{"formula": "TaTiV2O8", "sg": "Cm", "case": "-2% biaxial strain in the (001) plane", "xc": "PBEsol0", "magnetization M [μ_B/atom]": 0.25}
{"formula": "MnFe2Pt3Ni6", "sg": "Pmm2", "case": "+1.2% biaxial strain in the (100) plane", "xc": "LAK", "magnetization M [μ_B/atom]": 1.35}
{"formula": "TiTaCo8Cu2", "sg": "R3m", "case": "-3% uniaxial strain along [0001], other dimensions held", "xc": "vdW-DF-C09", "remark": "doubtful", "magnetization M [μ_B/atom]": 0.44}
{"formula": "MnRh2Lu", "sg": "Fm-3m", "xc": "RPBE", "magnetization M [μ_B/atom]": 1.10}